DFT results

A surface Ti atom (bonded to 2 F and 3 O, and to 2 O of the adsorbate; 1.0 Å below the adsorbate-free surface's top heavy atom) beside intact adsorbed acetylacetone (enol) on F-covered anatase TiO$_{2}$(101) surface with 5.2 nm⁻² terminal and 5.2 nm⁻² bridging F (surface coverage 0.86 nm⁻²) was studied in r²SCAN on r²SCAN+rVV10 geometries (remark: a bond of the surface opens), where its Bader charge of Ti (ground state) equals 2.39 e.
Within r²SCAN on r²SCAN+rVV10 geometries, a surface Ti atom (bonded to 10 Ti, and to 2 C, 2 O and Mo of the adsorbate; 0.1 Å below the adsorbate-free surface's top heavy atom) beside reacted Mo(CO)6 (split into C4MoO4 (on Ti), C (on Ti), O (on Ti) and CO (on Ti)) on bare Ti(0001) (coverage 0.84 per nm²) (remark: other products may be lower) is found to have a Bader charge of Ti (ground state) of 0.91 e and a Bader charge of Ti (with the core hole, counting its charge) of 0.40 e.